Simulation summary

[G0W0@ωB97X-D3(BJ)//ωB97X-D3(BJ)] gaseous GeHMeCl2, name: dichloro(methyl)germane: negative of the energy of occupied level 7 relative to vacuum, counted from the highest, degenerate levels grouped = 18.1 eV
[r2SCAN+rVV10] polar orthorhombic (Pca21) HfO2 with Be on 3.12% of the cation sites and compensating vacancies on 1.56% of the O sites, (111) film at -2% biaxial strain, one quasi-random Hf31BeO63 cell, uniform polarization reversal through the tetragonal structure (remark: not checked against measurements; the tetragonal structure is distorted): polarization switching barrier = 53.3 meV per formula unit, energy of the polarization-reversed state with respect to the starting state, for a fixed dopant arrangement = -1.5 meV per formula unit, Ps along c (ΔP/2) = 53.9 μC/cm², OOP spontaneous polarization = 32.2 μC/cm²
[r2SCAN] HfSiO4 (space group I41/amd), F on O's site next to Y on Hf's site, charge 0: average Bader charge of 2 O atoms 3.3 Å from the defect center = -1.48 e, average Bader charge of 3 O atoms 3.5 Å from the defect center = -1.49 e
[HSE06] ZB indium phosphide, Hf_i migration, path: the lowest for long-range travel, charge +4: E_mig = 2.57 eV